{"compound": "Pt(MeCp)Me3 adsorbed on β-Si3N4(0001) with 6.0 NH2 and 6.0 NH per nm²", "system": "coverage 0.67 per nm², intact", "method": "r2SCAN+rVV10", "shortest nonbonded Pt···H distance between adsorbate Pt and surface H [Å]": 3.03, "largest change in Pt-C bond length on adsorption [Å]": -0.020}